Calculated properties

SevenNet-0 (machine-learned potential) predicts that rock salt NpS ((001) plane strained biaxially by +1.6%) has a strain energy of 6.670 meV atom⁻¹ and a half-trace of the in-plane stress tensor (compression negative) of 3.068 GPa.
PET-OMat-S (machine-learned potential) gives La3In3Si [Imm2, No. 44] a mean atomic volume of 29.8 A^3/atom.
RPA@r2SCAN predicts that GeSe [F-43m, No. 216] (at 2 GPa) has an enthalpy difference with respect to the B1 phase of 464.8 meV atom⁻¹.
r2SCAN+SOC predicts that MgIn2SeSTe2 [P1, No. 1] (P1-type order, 50% pairs of dissimilar atoms) (remark: doubtful: it includes the strain energy of another functional's geometry) has a relative energy vs. the P1 ordering with 67% heteroatomic pairs of 15.50 meV atom⁻¹.